[LDA] MgAl2Se4 (I-42m, No. 121): ΔH_f = -0.95 eV per atom
[rev-vdW-DF2] PtSSe (P-3m1), sheet, 2 layers: cleaving energy = 0.42 J/m²
[LDA] Ga2Se2Te (I41md), Cl substituting for Te, 1 in 8: calculated maximum gap around the Fermi energy = 1.060 eV, calculated highest occupied to lowest unoccupied eigenvalue gap = 0.000 eV
[r2SCAN+SOC] NbWB (Cmcm), (001) surface, 7.9 Å film: density of electronic states g(E) within roughly 0.2 eV on either side of the Fermi level = 0.556 states/eV per atom
[r²SCAN] Hf3Ti7Ga3Sb3 (P-62m, No. 189): a = 7.963 Å, length of lattice vector c = 5.347 Å
[mBEEF] alpha-K3NiO2: largest single-site spin moment (m_max) = 0.848 μ_B
[r²SCAN] MgHg2S3 (Cmc21, No. 36): electron effective mass m* = 0.15 m0
[HSE06] ordered Li3As0.5Sb0.5 (P-6m2, No. 187), (11-20) surface, 4.5 Å thick: valence band maximum below the vacuum level = 3.68 eV
[r²SCAN] CaAlF6 (Fm-3m, No. 225), neutral Ca on the Al site, 32-atom supercell: density of electronic states g(E) within roughly 0.4 eV on either side of the Fermi level = 1.215 states/eV per atom
[HSE06] PtAg5, (10-10)-cut slab, ~13 Å thick ({11-20} of the parent hexagonal lattice), outermost Ag replaced by Cu (remark: doubtful): workfunction = 4.43 eV
[PBEsol] KAg3Cl2F4 (Cmmm, No. 65): ΔH_f = -1.14 eV per atom
[HSE06] Ti5Sn, (100) film, about 8 Å thick, with Nb for the outermost Ti: density of electronic states g(E) within roughly 0.2 eV on either side of the Fermi level = 0.948 states/eV per atom